Simulation summary

[r2SCAN + transition-state theory] H interstitial in an amorphous In-Si mixed oxide (In:Si = 14:1 by moles of metal), number of atoms: 152, sample index: 2 (remark: a learned potential made the glass; not checked against measurements): ratio of the proton's diffusivity to the deuteron's (at 100 °C) = 1.8, ratio of the proton's diffusivity to the deuteron's (at 200 °C) = 1.5, ratio of the proton's diffusivity to the deuteron's (at 300 °C) = 1.4, ratio of the proton's diffusivity to the deuteron's (at 400 °C) = 1.4